First-principles data

ordered Ba0.25Ca0.75O3 (space group C2) was studied in DFT-r2SCAN, where its average distance from the Ba site to its 6 nearest neighbors equals 2.696 angstrom.